Calculated properties

| crystal | system | functional | remark | result |
|---|---|---|---|---|
| the aqueous cleavage of the Si-Si bond of SiH(SiH3)2-SiH3 (a cluster model of silicon) by water (helped by ethylenediamine) | 3 further explicit waters, etchant at 1 mol/L, associative path | LC-ωPBE-D3(BJ)/SMD//B3LYP-D4 | this method missed its lab check; the change with temperature is unreliable | log10 of the Eyring rate per bond in s⁻¹ (80 °C, 1 mol/L of etchant) -1.5 |
| Si–N bond cleavage in the silicon nitride cluster model Si(OH)3-NH2 by HF with HCl in aqueous solution | 3 further explicit waters, etchant at 1 mol/L, its parts already together, associative path | LC-ωPBE-D3(BJ)/SMD//B3LYP-D4 | this method missed its lab check; the change with temperature is unreliable; ωB97M-V's Si-N barriers are far below those from measured etch rates | log10 of the Eyring rate per bond in s⁻¹ (80 °C, 1 mol/L of preassociated etchant) 9.2 |
| reaction in which H2O2 oxidises the Ge–Ge bond of the germanium model fragment GeF3-GeH3 in an aqueous medium | 3 further explicit waters, etchant at 1 mol/L, multistep oxidation | PBE0-D3(BJ)/SMD//B3LYP-D4 | this method missed its lab check; the change with temperature is unreliable; B3LYP-D4 and ωB97M-V disagree, so the saddle may be misplaced; ωB97M-V's barriers for Ge and SiGe are far above those from measured etch rates | log10 of the Eyring rate per bond in s⁻¹ (80 °C, 1 mol/L of etchant) -0.8 |
| wet-etch reaction in which HF in water breaks the Si-Si bond of silicon modeled as a Si(OH)3-SiH3 cluster | 1 further explicit water, etchant at 1 mol/L, associative path | LC-ωPBE-D3(BJ)/SMD//B3LYP-D4 | this method missed its lab check; the change with temperature is unreliable | log10 of the Eyring rate per bond in s⁻¹ (80 °C, 1 mol/L of etchant) -5.4 |
| the aqueous cleavage of the Ge-H bond of Ge(GeH3)2(OH)-H (a cluster model of germanium) by HF2⁻ | 3 further explicit waters, etchant at 1 mol/L, associative path | LC-ωPBE-D3(BJ)/SMD//B3LYP-D4 | this method missed its lab check; the change with temperature is unreliable; ωB97M-V's barriers for Ge and SiGe are far above those from measured etch rates | log10 of the Eyring rate per bond in s⁻¹ (80 °C, 1 mol/L of etchant) -7.3 |
| aqueous cleavage of the Hf-O bond of Hf(OH)3-OAl(OH)2(H2O) (a cluster model of doped or mixed HfO2) by acid hydrolysis with H3O⁺ | 3 further explicit waters, etchant at 1 mol/L, hydrolysis | ωB97M-V/C-PCM//B3LYP-D4 | this method missed its lab check; the change with temperature is unreliable; the metal has fewer neighbors than in many solids, so may react far more easily than its film; the metal may hold too few waters; ωB97M-V's barriers on metals are below measured ones; forms with a further bridge, which can be much lower, were left out | log10 of the Eyring rate per bond in s⁻¹ (80 °C, 1 mol/L of etchant) 4.8; log10 of the Eyring rate per bond in s⁻¹ (160 °C, 1 mol/L of etchant) 6.1 |
| the aqueous cleavage of the Ge-H bond of Ge(GeH3)3-H (a cluster model of germanium) by HF | 3 further explicit waters, etchant at 1 mol/L, direct path with no adduct | LC-ωPBE-D3(BJ)/SMD//B3LYP-D4 | this method missed its lab check; the change with temperature is unreliable; ωB97M-V's barriers for Ge and SiGe are far above those from measured etch rates | log10 of the Eyring rate per bond in s⁻¹ (80 °C, 1 mol/L of etchant) -10.7 |
| the aqueous cleavage of the Si-O bond of Si(CH3)(OH)2-OSiH3 (a cluster model of a low-k organosilicate) by HF with acetic acid | 3 further explicit waters, etchant at 1 mol/L, its parts already together, associative path | r2SCAN-D4/SMD//B3LYP-D4 | this method missed its lab check; the change with temperature is unreliable | log10 of the Eyring rate per bond in s⁻¹ (80 °C, 1 mol/L of preassociated etchant) 3.7 |
| germanium-silicon bond oxidation by an aqueous etchant of H2O2 plus HCl in the Ge(SiH3)(OH)2-SiH3 cluster used to model SiGe | 3 further explicit waters, etchant at 1 mol/L, its parts already together, multistep oxidation | PBE0-D3(BJ)/SMD//B3LYP-D4 | this method missed its lab check; the change with temperature is unreliable; ωB97M-V's barriers for Ge and SiGe are far above those from measured etch rates | log10 of the Eyring rate per bond in s⁻¹ (80 °C, 1 mol/L of preassociated etchant) -0.3 |
| reaction of the HF2⁻ anion with Ge(OH)2F–SiH3 (model compound for SiGe) that cleaves the Ge–Si linkage in water | 3 further explicit waters, etchant at 1 mol/L, associative path | LC-ωPBE-D3(BJ)/SMD//B3LYP-D4 | this method missed its lab check; the change with temperature is unreliable; B3LYP-D4 and ωB97M-V disagree, so the saddle may be misplaced; ωB97M-V's barriers for Ge and SiGe are far above those from measured etch rates | log10 of the Eyring rate per bond in s⁻¹ (80 °C, 1 mol/L of etchant) -14.4 |
| aqueous oxidation of the Ge-Si bond of GeH2(SiH3)-SiH3 (a cluster model of SiGe) by peracetic acid with HF | 3 further explicit waters, etchant at 1 mol/L, its parts already together, one-step oxidation | LC-ωPBE-D3(BJ)/SMD//B3LYP-D4 | this method missed its lab check; the change with temperature is unreliable; ωB97M-V's barriers for Ge and SiGe are far above those from measured etch rates | log10 of the Eyring rate per bond in s⁻¹ (80 °C, 1 mol/L of preassociated etchant) -7.6 |
| the aqueous cleavage of the Si-C bond of Si(OH)3-CH=CH2 (a cluster model of a low-k film, as made or after a plasma) by acid hydrolysis with H3O⁺ | 3 further explicit waters, etchant at 1 mol/L, direct path with no adduct | PBE0-D3(BJ)/SMD//B3LYP-D4 | this method missed its lab check; the change with temperature is unreliable; probably too high, as the hydronium must stay beside the bond | log10 of the Eyring rate per bond in s⁻¹ (80 °C, 1 mol/L of etchant) -7.6; log10 of the Eyring rate per bond in s⁻¹ (160 °C, 1 mol/L of etchant) -5.7 |
| attack by OH⁻(aq) on the SiON model cluster Si(NHSiH3)2(OH)-OSiH3 with rupture of the Si–O bond | 3 further explicit waters, etchant at 1 mol/L, associative path | PBE0-D3(BJ)/SMD//B3LYP-D4 | this method missed its lab check; the change with temperature is unreliable | log10 of the Eyring rate per bond in s⁻¹ (80 °C, 1 mol/L of etchant) 4.8 |
| the aqueous cleavage of the Si-N bond of Si(NHSiH3)(OSiH3)(OH)-NHSiH3 (a cluster model of silicon oxynitride) by water | 3 further explicit waters, in pure water, associative path | ωB97M-V/C-PCM//B3LYP-D4 | this method missed its lab check; the change with temperature is unreliable; ωB97M-V's Si-N barriers are far below those from measured etch rates | log10 of the Eyring rate per bond in s⁻¹ (80 °C, in pure water) -2.8; log10 of the Eyring rate per bond in s⁻¹ (160 °C, in pure water) -2.0 |
| H3PO4-assisted Si-O hydrolysis step in aqueous etching of SiO2 (modeled by the Si(OSiH3)2(OCH3)-OSiH3 cluster) | 3 further explicit waters, etchant at 1 mol/L, associative path | ωB97M-V/C-PCM//B3LYP-D4 | this method missed its lab check; the change with temperature is unreliable | log10 of the Eyring rate per bond in s⁻¹ (80 °C, 1 mol/L of etchant) -7.3; log10 of the Eyring rate per bond in s⁻¹ (160 °C, 1 mol/L of etchant) -5.8 |
| the aqueous cleavage of the Si-N bond of Si(OH)3-NHSiH3 (a cluster model of silicon nitride) by acetic acid | 3 further explicit waters, etchant at 1 mol/L, associative path | r2SCAN-D4/SMD//B3LYP-D4 | this method missed its lab check; the change with temperature is unreliable; ωB97M-V's Si-N barriers are far below those from measured etch rates | log10 of the Eyring rate per bond in s⁻¹ (80 °C, 1 mol/L of etchant) 5.0 |
| the aqueous cleavage of the Si-Si bond of Si(SiH3)(OH)2-SiH3 (a cluster model of silicon) by HO2⁻ (keeping its O-O bond) | 3 further explicit waters, etchant at 1 mol/L, associative path | DLPNO-CCSD(T)/CBS//B3LYP-D4 plus ωB97M-V/SMD solvation | this method missed its lab check; the change with temperature is unreliable | log10 of the Eyring rate per bond in s⁻¹ (80 °C, 1 mol/L of etchant) 8.0 |
| breaking of the Si–O bond in the SiO2 model compound Si(OSiH3)F2-OSiH3 by HF combined with HCl under aqueous conditions | 3 further explicit waters, etchant at 1 mol/L, its parts already together, associative path | r2SCAN-D4/SMD//B3LYP-D4 | this method missed its lab check; the change with temperature is unreliable | log10 of the Eyring rate per bond in s⁻¹ (80 °C, 1 mol/L of preassociated etchant) 4.2 |
| aqueous-phase scission of the silicon–oxygen bond in Si(OH)2F-OSiH3 (a molecular model for SiO2) by NH3 | 3 further explicit waters, etchant at 1 mol/L, associative path | DLPNO-CCSD(T)/CBS//B3LYP-D4 plus ωB97M-V/SMD solvation | this method missed its lab check; the change with temperature is unreliable | log10 of the Eyring rate per bond in s⁻¹ (80 °C, 1 mol/L of etchant) -5.5 |
| hydrolytic cleavage of the silicon–oxygen bond of the SiO2 model compound Si(OH)3-OSi(OH)3 by H2O in an aqueous medium | 2 further explicit waters, in pure water, associative path | ωB97M-V/C-PCM//B3LYP-D4 | this method missed its lab check; the change with temperature is unreliable | log10 of the Eyring rate per bond in s⁻¹ (80 °C, in pure water) -2.7; log10 of the Eyring rate per bond in s⁻¹ (160 °C, in pure water) -1.8 |
| hydrolytic cleavage of the germanium–silicon bond of the SiGe model compound Ge(OH)3-SiH3 by H2O in an aqueous medium | 3 further explicit waters, in pure water, associative path | ωB97M-V/C-PCM//B3LYP-D4 | this method missed its lab check; the change with temperature is unreliable; ωB97M-V's barriers for Ge and SiGe are far above those from measured etch rates | log10 of the Eyring rate per bond in s⁻¹ (80 °C, in pure water) -15.5; log10 of the Eyring rate per bond in s⁻¹ (160 °C, in pure water) -11.8 |
| HF2⁻-induced rupture of the Si–Si bond in the model SiGe cluster SiH2(OH)-Si(SiH3)(GeH3)2 in water | 3 further explicit waters, etchant at 1 mol/L, associative path | r2SCAN-D4/SMD//B3LYP-D4 | this method missed its lab check; the change with temperature is unreliable | log10 of the Eyring rate per bond in s⁻¹ (80 °C, 1 mol/L of etchant) 4.7 |
| Ge–Ge bond scission by HF2⁻ in water for the germanium model cluster Ge(OH)3–GeH3 | 3 further explicit waters, etchant at 1 mol/L, associative path | PBE0-D3(BJ)/SMD//B3LYP-D4 | this method missed its lab check; the change with temperature is unreliable; ωB97M-V's barriers for Ge and SiGe are far above those from measured etch rates | log10 of the Eyring rate per bond in s⁻¹ (80 °C, 1 mol/L of etchant) -8.8 |
| the aqueous cleavage of the Si-C bond of SiF3-CH3 (a cluster model of a low-k organosilicate) by HF | 3 further explicit waters, etchant at 1 mol/L, associative path | ωB97M-V/C-PCM//B3LYP-D4 | this method missed its lab check; the change with temperature is unreliable | log10 of the Eyring rate per bond in s⁻¹ (80 °C, 1 mol/L of etchant) -10.6 |
| H3PO4-induced Si–F bond rupture in SiF3-F in aqueous media | 3 further explicit waters, etchant at 1 mol/L, associative path | LC-ωPBE-D3(BJ)/SMD//B3LYP-D4 | this method missed its lab check; the change with temperature is unreliable | log10 of the Eyring rate per bond in s⁻¹ (80 °C, 1 mol/L of etchant) 4.8; log10 of the Eyring rate per bond in s⁻¹ (160 °C, 1 mol/L of etchant) 5.0 |
| attack of HF2⁻, accompanied by NH4⁺, that cleaves the Si–O bond of Si(OH)2F-OSiH3 (a molecular model of SiO2) in water | 3 further explicit waters, etchant at 1 mol/L, its parts already together, associative path | PBE0-D3(BJ)/SMD//B3LYP-D4 | this method missed its lab check; the change with temperature is unreliable | log10 of the Eyring rate per bond in s⁻¹ (80 °C, 1 mol/L of preassociated etchant) 4.7 |
| the aqueous cleavage of the B-N bond of B(OH)2-NHB(NH2)2 (a cluster model of boron nitride) by HF2⁻ | 3 further explicit waters, etchant at 1 mol/L, associative path | LC-ωPBE-D3(BJ)/SMD//B3LYP-D4 | this method missed its lab check; the change with temperature is unreliable | log10 of the Eyring rate per bond in s⁻¹ (80 °C, 1 mol/L of etchant) 1.9 |
| Si-N bond breaking by H2O (aqueous, Si3N4 cluster model Si(NH2)3-NHSiH3) | 3 further explicit waters, in pure water, associative path | LC-ωPBE-D3(BJ)/SMD//B3LYP-D4 | this method missed its lab check; the change with temperature is unreliable; ωB97M-V's Si-N barriers are far below those from measured etch rates | log10 of the Eyring rate per bond in s⁻¹ (80 °C, in pure water) 0.6; log10 of the Eyring rate per bond in s⁻¹ (160 °C, in pure water) 1.4 |
| aqueous cleavage of the Ti-N bond of Ti(OH)3-NHTi(OH)3 (a cluster model of the oxidised surface of a nitride of Ti) by water (helped by NH3) | 3 further explicit waters, etchant at 1 mol/L, hydrolysis | LC-ωPBE-D3(BJ)/SMD//B3LYP-D4 | this method missed its lab check; the change with temperature is unreliable; the metal has fewer neighbors than in many solids, so may react far more easily than its film; the metal may hold too few waters; ωB97M-V's barriers on metals are below measured ones; forms with a further bridge, which can be much lower, were left out | log10 of the Eyring rate per bond in s⁻¹ (80 °C, 1 mol/L of etchant) 7.9 |
| Zn-O bond-breaking step in the etching of In, Ga, Zn or Sn oxide (e.g. IGZO or ITO, modeled by the Zn(OH)(H2O)2-OZn(OH)(H2O)2 cluster) by aqueous H2PO4⁻ | 3 further explicit waters, etchant at 1 mol/L, a path on which the metal first binds the new group | LC-ωPBE-D3(BJ)/SMD//B3LYP-D4 | this method missed its lab check; the change with temperature is unreliable; the metal has fewer neighbors than in many solids, so may react far more easily than its film; the metal may hold too few waters; ωB97M-V's barriers on metals are below measured ones; forms with a further bridge, which can be much lower, were left out | log10 of the Eyring rate per bond in s⁻¹ (80 °C, 1 mol/L of etchant) 9.1; log10 of the Eyring rate per bond in s⁻¹ (160 °C, 1 mol/L of etchant) 9.8 |
| Si nitride Si-N bond cleavage by NH2O⁻ (Si(NH2)2F-NHSiH3 cluster, aqueous phase) | 3 further explicit waters, etchant at 1 mol/L, associative path | LC-ωPBE-D3(BJ)/SMD//B3LYP-D4 | this method missed its lab check; the change with temperature is unreliable; probably overstates the barrier, as another protonated group would leave first; ωB97M-V's Si-N barriers are far below those from measured etch rates | log10 of the Eyring rate per bond in s⁻¹ (80 °C, 1 mol/L of etchant) 3.6 |
| wet-etch reaction in which H3PO4 in water breaks the Si-Si bond of silicon modeled as a SiH(SiH3)(OH)-SiH3 cluster | 3 further explicit waters, etchant at 1 mol/L, direct path with no adduct | PBE0-D3(BJ)/SMD//B3LYP-D4 | this method missed its lab check; the change with temperature is unreliable | log10 of the Eyring rate per bond in s⁻¹ (80 °C, 1 mol/L of etchant) -4.5; log10 of the Eyring rate per bond in s⁻¹ (160 °C, 1 mol/L of etchant) -3.3 |